{"compound": "Ge1 O4 Zr1", "space_group": "R-3m", "method": "MACE-MPA-0 (machine-learned potential)", "remark": "doubtful: it relaxed to a cell whose proportions differ from the given one's by over 8%", "elastic constant C44 [GPa]": 167.0, "Poisson's ratio (Hill average)": 0.349, "longitudinal speed of sound in a polycrystal [km/s]": 7.113, "transverse speed of sound in a polycrystal [km/s]": 3.429, "elastic Debye temperature [K]": 525.6}
{"compound": "YGaO3", "space_group": "P63cm", "system": "on the lattice of ScGaO3", "method": "PBEsol", "elastic constant C44 [GPa]": 106.4, "Poisson's ratio (Hill average)": 0.361, "longitudinal speed of sound in a polycrystal [km/s]": 7.691, "transverse speed of sound in a polycrystal [km/s]": 3.587, "elastic Debye temperature [K]": 543.7}
{"compound": "Al1 Hf1 N3 Ti3", "space_group": "P-3m1", "method": "PET-OMat-S (machine-learned potential)", "elastic constant C44 [GPa]": 132.1, "Poisson's ratio (Hill average)": 0.228, "longitudinal speed of sound in a polycrystal [km/s]": 7.252, "transverse speed of sound in a polycrystal [km/s]": 4.303, "elastic Debye temperature [K]": 619.1}
{"compound": "GaBP2", "space_group": "P-4m2", "method": "PET-OMat-S (machine-learned potential)", "elastic constant C44 [GPa]": 92.36, "Poisson's ratio (Hill average)": 0.221, "Vickers hardness (empirical estimate) [GPa]": 11.43, "longitudinal speed of sound in a polycrystal [km/s]": 7.538, "transverse speed of sound in a polycrystal [km/s]": 4.514, "elastic Debye temperature [K]": 591.1}